DFT results

According to r2SCAN+rVV10, one Kr atom in borophosphosilicate glass with three B and two P to 14 Si (modelled as Si28B6P4O75) (at one cell's lowest site, centred 2.98 Å from the nearest atom of the undisturbed glass, closest contact Kr to O 3.12 Å, at rest) (remark: the glass is a bond-switching model) has a harmonic wavenumber of the guest with the glass held still (highest mode) of 80 cm-1, a harmonic wavenumber of the guest with the glass held still (2nd highest mode) of 50 cm-1 and a harmonic wavenumber of the guest with the glass held still (3rd highest mode) of 30 cm-1.
According to r2SCAN+rVV10, one CO2 molecule in ordinary-density a-SiO<sub>2</sub> constructed with a bond-switching algorithm (solute at rest in its lowest-energy site in one amorphous cell, centred 2.85 Å from the nearest atom of the solute-free host, minimum solute–host separation r(C–O) = 2.87 Å) (remark: the glass is a bond-switching model) has a harmonic wavenumber of the guest with the glass held still (highest mode) of 2400 cm-1, a harmonic wavenumber of the guest with the glass held still (2nd highest mode) of 1350 cm-1, a harmonic wavenumber of the guest with the glass held still (3rd highest mode) of 640 cm-1, a harmonic wavenumber of the guest with the glass held still (4th highest mode) of 630 cm-1, a harmonic wavenumber of the guest with the glass held still (5th highest mode) of 130 cm-1 and a harmonic wavenumber of the guest with the glass held still (6th highest mode) of 90 cm-1.
According to r2SCAN+rVV10, one CH4 molecule in hydrogenated amorphous silicon, with 10% H (modelled as H12Si108) (at one cell's bottleneck, centred 1 Å from the nearest atom of the undisturbed glass, closest contact H to Si 2.10 Å, at the transition state) (remark: a learned potential made the glass; bonds of the glass change; what the saddle joins is unconfirmed; the barrier is only a lower bound for its path; one of the path's saddles is unconfirmed, so the barrier may be too low; a lower path may be missing) has a harmonic wavenumber of the guest with the glass held still (7th highest mode) of 1270 cm-1, a harmonic wavenumber of the guest with the glass held still (8th highest mode) of 1250 cm-1, a harmonic wavenumber of the guest with the glass held still (9th highest mode) of 780 cm-1, a harmonic wavenumber of the guest with the glass held still (10th highest mode) of 550 cm-1, a harmonic wavenumber of the guest with the glass held still (11th highest mode) of 440 cm-1 and a harmonic wavenumber of the guest with the glass held still (12th highest mode) of 430 cm-1.
According to r2SCAN+rVV10, one CH4 molecule in a-SiCN:H with 39 at.% H (modeled as Si<sub>36</sub>N<sub>22</sub>C<sub>28</sub>H<sub>54</sub>) (at rest in the deepest energy well of a single cell, centered 2.66 Å from the closest atom of the undisturbed matrix, with a closest H–H contact of 2.36 Å) (remark: the glass is a bond-switching model) has a harmonic wavenumber of the guest with the glass held still (highest mode) of 3140 cm-1, a harmonic wavenumber of the guest with the glass held still (2nd highest mode) of 3130 cm-1, a harmonic wavenumber of the guest with the glass held still (3rd highest mode) of 3120 cm-1, a harmonic wavenumber of the guest with the glass held still (4th highest mode) of 3000 cm-1, a harmonic wavenumber of the guest with the glass held still (5th highest mode) of 1540 cm-1 and a harmonic wavenumber of the guest with the glass held still (6th highest mode) of 1530 cm-1.
At the r2SCAN+rVV10 level, one Ar atom in amorphous Al3O3N (at one cell's bottleneck, in a ring of 5 Al, 1 N and 4 O atoms, centred 1.76 Å from the nearest atom of the undisturbed glass, closest contact Ar to O 2.42 Å, at the transition state) (remark: a learned potential made the glass; bonds of the glass change) shows a harmonic wavenumber of the guest with the glass held still (highest mode) of 350 cm-1 and a harmonic wavenumber of the guest with the glass held still (2nd highest mode) of 300 cm-1.
At the r2SCAN+rVV10 level, one H2O molecule in amorphous-phase Ta<sub>2</sub>O<sub>5</sub> (at the top of the barrier for crossing a ring of 7 Ta and 7 O at one periodic cell's bottleneck, centred 1.98 Å from the nearest atom of the undisturbed structure, closest gas–glass contact H–O 1.80 Å) (remark: a learned potential made the glass; bonds of the glass change; for the intact gas, which may also react with the glass; one of the path's saddles is unconfirmed, so the barrier may be too low; a lower path may be missing) shows a harmonic wavenumber of the guest with the glass held still (7th highest mode) of 230 cm-1 and a harmonic wavenumber of the guest with the glass held still (8th highest mode) of 190 cm-1.
According to r2SCAN+rVV10, one CO2 molecule in organosilicate glass (SiCOH) with two methyl groups to three Si (modelled as Si27C18O45H54) (at one cell's bottleneck, centred 2.02 Å from the nearest atom of the undisturbed glass, closest contact O to H 2.14 Å, at the transition state) (remark: the glass is a bond-switching model) has a harmonic wavenumber of the guest with the glass held still (7th highest mode) of 130 cm-1 and a harmonic wavenumber of the guest with the glass held still (8th highest mode) of 100 cm-1.
At the r2SCAN+rVV10 level, one Ne atom in amorphous silicon nitride with 20 at.% incorporated H (SiN:H, simulated as Si<sub>44</sub>N<sub>62</sub>H<sub>26</sub>) (transition-state geometry, bottleneck of one supercell, Si9N9 ring, centered 1.67 Å from the nearest atom of the pristine host, shortest guest–host distance 2.04 Å for Ne···H) (remark: the glass is a bond-switching model) shows a harmonic wavenumber of the guest with the glass held still (highest mode) of 290 cm-1 and a harmonic wavenumber of the guest with the glass held still (2nd highest mode) of 160 cm-1.
According to r2SCAN+rVV10, one H2O molecule in hydrogenated amorphous silicon carbonitride (SiCN:H) with 21% H (modelled as Si46N32C26H28) (at one cell's lowest site, centred 2.02 Å from the nearest atom of the undisturbed glass, closest contact H to H 1.67 Å, at rest) (remark: the glass is a bond-switching model; bonds of the glass change; for the intact gas, which may also react with the glass) has a harmonic wavenumber of the guest with the glass held still (highest mode) of 3600 cm-1, a harmonic wavenumber of the guest with the glass held still (2nd highest mode) of 2550 cm-1, a harmonic wavenumber of the guest with the glass held still (3rd highest mode) of 1560 cm-1, a harmonic wavenumber of the guest with the glass held still (4th highest mode) of 910 cm-1, a harmonic wavenumber of the guest with the glass held still (5th highest mode) of 790 cm-1 and a harmonic wavenumber of the guest with the glass held still (6th highest mode) of 520 cm-1.
According to r2SCAN+rVV10, one H2O molecule in Si<sub>32</sub>P<sub>4</sub>O<sub>74</sub> model of phosphosilicate glass with one phosphorus atom per eight silicon atoms (TS at one cell's bottleneck, 9 Si/2 P/11 O ring, center 1.54 Å from nearest undisplaced glass atom, min. contact H–O 1.61 Å) (remark: the glass is a bond-switching model) has a harmonic wavenumber of the guest with the glass held still (7th highest mode) of 350 cm-1 and a harmonic wavenumber of the guest with the glass held still (8th highest mode) of 170 cm-1.
According to r2SCAN+rVV10, one triplet O2 molecule in methyl-terminated OSG (SiCOH) with Me/Si ≈ 0.33 (Si<sub>30</sub>C<sub>10</sub>O<sub>55</sub>H<sub>30</sub> cell) (solute at rest in its lowest-energy site in one amorphous cell, centred 2.93 Å from the nearest atom of the solute-free host, minimum solute–host separation r(O–H) = 2.85 Å) (remark: the glass is a bond-switching model; the search can miss sites where the gas takes an electron or reacts) has a harmonic wavenumber of the guest with the glass held still (highest mode) of 1640 cm-1, a harmonic wavenumber of the guest with the glass held still (2nd highest mode) of 100 cm-1, a harmonic wavenumber of the guest with the glass held still (3rd highest mode) of 70 cm-1, a harmonic wavenumber of the guest with the glass held still (4th highest mode) of 50 cm-1, a harmonic wavenumber of the guest with the glass held still (5th highest mode) of 50 cm-1 and a harmonic wavenumber of the guest with the glass held still (6th highest mode) of 30 cm-1.
According to r2SCAN+rVV10, one H2 molecule in organosilicate glass (SiCOH) with 25% of its bridges as Si-CH2-Si (Si32C16O48H32 model) (at one cell's bottleneck, in a ring of 8 Si, 2 C and 6 O atoms, centred 1.54 Å from the nearest atom of the undisturbed glass, closest contact H to H 2.17 Å, at the transition state) (remark: the glass is a bond-switching model; the top is approximate, as no saddle converged) has a harmonic wavenumber of the guest with the glass held still (highest mode) of 4430 cm-1, a harmonic wavenumber of the guest with the glass held still (2nd highest mode) of 560 cm-1, a harmonic wavenumber of the guest with the glass held still (3rd highest mode) of 330 cm-1, a harmonic wavenumber of the guest with the glass held still (4th highest mode) of 300 cm-1 and a harmonic wavenumber of the guest with the glass held still (5th highest mode) of 190 cm-1.
According to r2SCAN+rVV10, one H2 molecule in amorphous-phase ZrO<sub>2</sub> (at the top of the barrier for crossing a ring of 4 Zr and 4 O at one periodic cell's bottleneck, centred 1.55 Å from the nearest atom of the undisturbed structure, closest gas–glass contact H–O 1.33 Å) (remark: a learned potential made the glass; for the intact gas, which may also react with the glass) has a harmonic wavenumber of the guest with the glass held still (highest mode) of 2960 cm-1, a harmonic wavenumber of the guest with the glass held still (2nd highest mode) of 1310 cm-1, a harmonic wavenumber of the guest with the glass held still (3rd highest mode) of 1070 cm-1, a harmonic wavenumber of the guest with the glass held still (4th highest mode) of 950 cm-1 and a harmonic wavenumber of the guest with the glass held still (5th highest mode) of 680 cm-1.
According to r2SCAN+rVV10, one Kr atom in amorphous-phase Si<sub>3</sub>N<sub>4</sub> (solute at rest in its lowest-energy site in one amorphous cell, centred 2.68 Å from the nearest atom of the solute-free host, minimum solute–host separation r(Kr–Si) = 2.77 Å) (remark: a learned potential made the glass) has a harmonic wavenumber of the guest with the glass held still (highest mode) of 190 cm-1, a harmonic wavenumber of the guest with the glass held still (2nd highest mode) of 160 cm-1 and a harmonic wavenumber of the guest with the glass held still (3rd highest mode) of 90 cm-1.
At the r2SCAN+rVV10 level, one CO2 molecule in amorphous SiO2 with one OH group to six Si (modelled as Si36O75H6) (at one cell's bottleneck, centred 0.7 Å from the nearest atom of the undisturbed glass, closest contact O to H 1.97 Å, at the transition state) (remark: the glass is a bond-switching model; a lower path may be missing) shows a harmonic wavenumber of the guest with the glass held still (7th highest mode) of 120 cm-1 and a harmonic wavenumber of the guest with the glass held still (8th highest mode) of 70 cm-1.
At the r2SCAN+rVV10 level, one HF molecule in fluorinated silicate glass (SiOF) containing 7 at.% F (Si<sub>36</sub>F<sub>8</sub>O<sub>68</sub> cell) (at the top of the barrier for crossing a ring of 8 Si and 8 O at one periodic cell's bottleneck, centred 2.23 Å from the nearest atom of the undisturbed structure, closest gas–glass contact H–O 1.76 Å) (remark: the glass is a bond-switching model) shows a harmonic wavenumber of the guest with the glass held still (highest mode) of 3750 cm-1, a harmonic wavenumber of the guest with the glass held still (2nd highest mode) of 640 cm-1, a harmonic wavenumber of the guest with the glass held still (3rd highest mode) of 550 cm-1, a harmonic wavenumber of the guest with the glass held still (4th highest mode) of 230 cm-1 and a harmonic wavenumber of the guest with the glass held still (5th highest mode) of 150 cm-1.